Simulation summary

MgIn$_{2}$O$_{4}$ [Imma, orthorhombic], temperature: 300, mass of: In, mass: 96.0 by Boltzmann equation in PET-MAD, on a structure that the potential relaxed and DFT didn't, with In's mass set to 96 -> share of the lattice thermal conductivity that is tunnelling between modes at 300 K by the Boltzmann equation in a learned potential, with one element's mass changed 1.58 %, share of the heat-carrying phonons' scattering that is by four-phonon collisions at 300 K by the Boltzmann equation in a learned potential, with one element's mass changed 3.2 %, free path beyond which half of the heat is carried at 300 K by the Boltzmann equation in a learned potential, with one element's mass changed 112.8 nm, lattice thermal conductivity along a at 300 K by the Boltzmann equation in a learned potential, with one element's mass changed 16.89 W/(m K), lattice thermal conductivity along b at 300 K by the Boltzmann equation in a learned potential, with one element's mass changed 21.61 W/(m K), lattice thermal conductivity along c at 300 K by the Boltzmann equation in a learned potential, with one element's mass changed 18.49 W/(m K)
SrHf(BO$_{3}$)$_{2}$ [R$\bar{3}$, rhombohedral] by G0W0@r²SCAN, before the exciton -> calculated band gap by G0W0, before the exciton 8.12 eV